Q: What does r2SCAN meta-GGA give for Cu$_3$WAsSe$_3$ (#217) (spin polarisation off)?
A: The theoretical minimum vertical gap between the valence and conduction bands is 1.14 eV.

Task: estimate the HSE06 hybrid DFT result for HgZn$_{17}$PdTe$_{18}$ (#31).
Answer: theoretical band gap 1.41 eV

Q: What does r2SCAN meta-GGA give for Zr3Ta8C7 (P-3m1)?
A: The E$_f$ is -0.80 eV per atom.

Task: estimate the r²SCAN+rVV10 result for 1T-MoS2 (P-3m1).
Answer: B$_0$ 52 GPa
In experiments on MoS2 (P63/mmc), the bulk modulus is 53.4 GPa.

Task: estimate the r2SCAN meta-GGA result for the Ag$_5$MgBeAl$_5$Te$_{12}$(001) surface (#5).
Answer: surface energy 0.31 J/m^2

Q: What does r²SCAN+rVV10 give for Cs2Ba4Ag2Au21 (C2/m)?
A: The modulus of rigidity (G) is 16 GPa and the Young's modulus is 43 GPa.

Q: What does r²SCAN+rVV10 give for NaSmS$_2$ (#141)?
A: The D$_{calc}$ is 4.28 g/cm³.

Q: What does DFT (PBEsol) give for Li$_3$Bi$_3$Te$_2$O$_{12}$ (#230)?
A: The V/N is 12.4 Å³ per atom.

Task: estimate the r2SCAN meta-GGA result for BaCaTi$_2$O$_6$ (#26).
Answer: V/N 12.2 Å³ per atom

Task: estimate the r2SCAN meta-GGA result for Li$_{18}$Cd$_{11}$In$_2$Sn$_9$S$_{39}$ (#1).
Answer: V/N 23.1 Å³ per atom

Q: What does r2SCAN meta-GGA give for Nb$_2$Ru$_5$SiB$_2$ (#127)?
A: The modulus of rigidity (G) is 164 GPa and the Young's modulus is 416 GPa.

Q: What does HSEsol give for Mg$_{12}$Cd$_5$Zn$_{12}$GeSe$_{30}$ (#8)?
A: The E$_f$ is -1.01 eV per atom.

Task: estimate the r²SCAN+U+rVV10 result for TiO$_2$-II (#60).
Answer: E$_f$ -3.31 eV per atom
Experiment gives TiO2 (phase not stated) a formation enthalpy of -939.7 kJ/mol (298.15 K).

Task: estimate the r²SCAN+rVV10 result for CsBiTe$_2$ (#164).
Answer: B$_0$ 29 GPa

Q: What does r²SCAN+rVV10 give for La4Zn3Sb8 (I-42m)?
A: The modulus of rigidity (G) is 36 GPa and the Young's modulus is 90 GPa.

Task: estimate the r2SCAN meta-GGA result for the SrAl$_4$O$_7$(001) surface (#15).
Answer: surface energy 1.47 J/m^2

Q: What does r2SCAN meta-GGA give for K$_2$PbO$_2$ (#2)?
A: The magnetic moment per atom is 0.00 μB/atom.

Task: estimate the r2SCAN meta-GGA result for Nb$_4$MoS$_4$ (#87).
Answer: D$_{calc}$ 6.49 g/cm³, energy of cohesion 5.74 eV per atom and density of states at the Fermi energy 0.394 per eV per atom

Task: estimate the r2SCAN meta-GGA result for the (10-10) surface of La3Mg3Ni2Cu (P-62m) (no spin).
Answer: surface energy 0.94 J/m^2

Task: estimate the r2SCAN meta-GGA result for Sc2Ti3C4 (C2/m) (remark: the magnetic order is undecided).
Answer: magnetic moment per atom 0.05 μB/atom

Task: estimate the r2SCAN meta-GGA result for the MgTi$_3$C$_2$N$_2$(01-18) surface (#166).
Answer: work function 4.01 eV

Task: estimate the r2SCAN meta-GGA result for the (001) surface of LiV4Zn3 (C2/m).
Answer: work function 4.18 eV

Q: What does r2SCAN meta-GGA give for the LiMg$_4$CoF$_{12}$(100) surface (#4)?
A: The CO adsorption energy E$_{ads}$ from the exchange-correlation functional used in this trial is -0.55 eV and the adsorbate bond length d(CO) is 1.119 angstrom.

Q: What does HSEsol give for CsCuTe (#51)?
A: The V/N is 37.1 Å³ per atom.